Calculated properties

| formula | space group | theory | remark | result |
|---|---|---|---|---|
| LaTa2Ge2 | I4/mmm | r2SCAN+rVV10 | - | elongation ratio of the Wulff shape 1; flatness of the equilibrium crystal shape 1.242; percentage area of the main crystallographic form in the equilibrium habit 43 %; Wulff-averaged surface energy 1.95 J/m²; E_form (5 nm NP) -0.293 eV per atom; sphericity of the equilibrium crystal shape 0.95 |
| Hf2Co3Ni4 | C2/m | r2SCAN | - | elongation ratio of the Wulff shape 1.01; flatness of the equilibrium crystal shape 1.03; percentage area of the main crystallographic form in the equilibrium habit 15 %; Wulff-averaged surface energy 2.50 J/m²; E_form (5 nm NP) -0.109 eV per atom; sphericity of the equilibrium crystal shape 0.96 |
| tetragonal ScPtCu2 | I4/mmm, no. 139 | r2SCAN | - | elongation ratio of the Wulff shape 1; flatness of the equilibrium crystal shape 1.03; Wulff-averaged surface energy 1.657 J/m²; E_form (5 nm NP) -0.433 eV per atom; sphericity of the equilibrium crystal shape 0.96 |
| cubic Ti7TaN8 | Fm-3m, no. 225 | r2SCAN | - | elongation ratio of the Wulff shape 1; flatness of the equilibrium crystal shape 1; percentage area of the main crystallographic form in the equilibrium habit 100 %; Wulff-averaged surface energy 1.504 J/m²; E_form (5 nm NP) -1.705 eV per atom |
| rhombohedral ordered In0.5Al0.5O | R-3m, no. 166 | r2SCAN | - | elongation ratio of the Wulff shape 1; flatness of the equilibrium crystal shape 2.08; percentage area of the main crystallographic form in the equilibrium habit 38 %; Wulff-averaged surface energy 0.872 J/m²; E_form (5 nm NP) -2.296 eV per atom; sphericity of the equilibrium crystal shape 0.83 |
| orthorhombic Ti3Sn7O20 | Cmmm, no. 65 | r2SCAN | - | elongation ratio of the Wulff shape 1.34; flatness of the equilibrium crystal shape 1.061; percentage area of the main crystallographic form in the equilibrium habit 37 %; Wulff-averaged surface energy 1.27 J/m²; E_form (5 nm NP) -2.154 eV per atom; sphericity of the equilibrium crystal shape 0.90 |
| rhombohedral NaTaN2 | R-3m, no. 166 | r2SCAN+rVV10 | - | elongation ratio of the Wulff shape 1; flatness of the equilibrium crystal shape 1.05; percentage area of the main crystallographic form in the equilibrium habit 85 %; Wulff-averaged surface energy 1.16 J/m²; E_form (5 nm NP) -1.041 eV per atom; sphericity of the equilibrium crystal shape 0.84 |
| orthorhombic Y5Si2As2 | Cmce, no. 64 | r2SCAN | - | elongation ratio of the Wulff shape 1.05; flatness of the equilibrium crystal shape 1.28; percentage area of the main crystallographic form in the equilibrium habit 31 %; Wulff-averaged surface energy 1.11 J/m²; E_form (5 nm NP) -1.010 eV per atom; sphericity of the equilibrium crystal shape 0.92 |
| tetragonal Mg2Rh | I4/mmm, no. 139 | r2SCAN+rVV10 | - | elongation ratio of the Wulff shape 1; flatness of the equilibrium crystal shape 2.14; percentage area of the main crystallographic form in the equilibrium habit 39 %; Wulff-averaged surface energy 1.18 J/m²; E_form (5 nm NP) -0.228 eV per atom; sphericity of the equilibrium crystal shape 0.85 |
| cryolite-type Na3YF6 | - | r2SCAN+rVV10 | - | elongation ratio of the Wulff shape 1.101; flatness of the equilibrium crystal shape 1.05; percentage area of the main crystallographic form in the equilibrium habit 19 %; Wulff-averaged surface energy 0.53 J/m²; E_form (5 nm NP) -3.491 eV per atom; sphericity of the equilibrium crystal shape 0.95 |
| orthorhombic GdTeI | Pmmn, no. 59 | r2SCAN+rVV10 | - | elongation ratio of the Wulff shape 1.589; flatness of the equilibrium crystal shape 3.24; percentage area of the main crystallographic form in the equilibrium habit 59 %; Wulff-averaged surface energy 0.23 J/m²; E_form (5 nm NP) -1.516 eV per atom; sphericity of the equilibrium crystal shape 0.67 |
| SrAg8Ga4 | I4/mmm | r2SCAN+rVV10 | - | elongation ratio of the Wulff shape 1; flatness of the equilibrium crystal shape 1.094; percentage area of the main crystallographic form in the equilibrium habit 33 %; Wulff-averaged surface energy 1.10 J/m²; E_form (5 nm NP) 0.014 eV per atom; sphericity of the equilibrium crystal shape 0.97 |
| BaPbO3 | Imma | r2SCAN+rVV10 | - | elongation ratio of the Wulff shape 1.01; flatness of the equilibrium crystal shape 1.031; percentage area of the main crystallographic form in the equilibrium habit 32 %; Wulff-averaged surface energy 1.14 J/m²; E_form (5 nm NP) -1.853 eV per atom; sphericity of the equilibrium crystal shape 0.96 |
| FeGa3 | P42/mnm | r2SCAN | - | elongation ratio of the Wulff shape 1; flatness of the equilibrium crystal shape 1.03; Wulff-averaged surface energy 1.474 J/m²; E_form (5 nm NP) 0.080 eV per atom; sphericity of the equilibrium crystal shape 0.94 |
| tetragonal Ba2AgInO4 | P4/mmm, no. 123 | r2SCAN | - | elongation ratio of the Wulff shape 1.17; flatness of the equilibrium crystal shape 1; percentage area of the main crystallographic form in the equilibrium habit 24 %; Wulff-averaged surface energy 0.85 J/m²; E_form (5 nm NP) -1.933 eV per atom; sphericity of the equilibrium crystal shape 0.958 |
| Zr3Cu4Ge2 | P-62m | r2SCAN | - | elongation ratio of the Wulff shape 1.11; flatness of the equilibrium crystal shape 1; percentage area of the main crystallographic form in the equilibrium habit 46 %; Wulff-averaged surface energy 1.88 J/m²; E_form (5 nm NP) -0.298 eV per atom; sphericity of the equilibrium crystal shape 0.96 |
| Mg3Pd3Zn2 | Immm | r2SCAN+rVV10 | - | elongation ratio of the Wulff shape 1.04; flatness of the equilibrium crystal shape 1.01; Wulff-averaged surface energy 1.412 J/m²; E_form (5 nm NP) -0.383 eV per atom; sphericity of the equilibrium crystal shape 0.95 |
| rhombohedral Al2Hf5N3 | R-3m, no. 166 | r2SCAN | - | elongation ratio of the Wulff shape 1.26; flatness of the equilibrium crystal shape 1; percentage area of the main crystallographic form in the equilibrium habit 36 %; Wulff-averaged surface energy 1.94 J/m²; E_form (5 nm NP) -1.083 eV per atom; sphericity of the equilibrium crystal shape 0.93 |
| orthorhombic FeNiCuGe2 | Pmma, no. 51 | r2SCAN | with most of the surface rearranged | elongation ratio of the Wulff shape 1.03; flatness of the equilibrium crystal shape 1.01; Wulff-averaged surface energy 1.424 J/m²; E_form (5 nm NP) 0.060 eV per atom; sphericity of the equilibrium crystal shape 0.97 |
| hexagonal Hf5NiSb3 | P63/mcm, no. 193 | r2SCAN | - | elongation ratio of the Wulff shape 1.22; flatness of the equilibrium crystal shape 1; percentage area of the main crystallographic form in the equilibrium habit 59 %; Wulff-averaged surface energy 1.257 J/m²; E_form (5 nm NP) -0.377 eV per atom; sphericity of the equilibrium crystal shape 0.92 |
| hexagonal NiPdSi | P-62m, no. 189 | r2SCAN | - | elongation ratio of the Wulff shape 1; flatness of the equilibrium crystal shape 1.02; percentage area of the main crystallographic form in the equilibrium habit 50.5 %; Wulff-averaged surface energy 1.80 J/m²; E_form (5 nm NP) -0.432 eV per atom; sphericity of the equilibrium crystal shape 0.96 |
| perovskite GdScO3 | - | r2SCAN | - | elongation ratio of the Wulff shape 1.04; flatness of the equilibrium crystal shape 1.03; Wulff-averaged surface energy 1.368 J/m²; E_form (5 nm NP) -3.659 eV per atom |
| AgMg2AlTe4 | I-42m | r2SCAN+rVV10 | - | elongation ratio of the Wulff shape 1.02; flatness of the equilibrium crystal shape 1; percentage area of the main crystallographic form in the equilibrium habit 50 %; Wulff-averaged surface energy 0.48 J/m²; E_form (5 nm NP) -0.585 eV per atom; sphericity of the equilibrium crystal shape 0.93 |
| TaTe4 | P4/mcc | r2SCAN+rVV10 | - | elongation ratio of the Wulff shape 1.44; flatness of the equilibrium crystal shape 1; percentage area of the main crystallographic form in the equilibrium habit 45 %; Wulff-averaged surface energy 0.29 J/m²; E_form (5 nm NP) -0.209 eV per atom; sphericity of the equilibrium crystal shape 0.92 |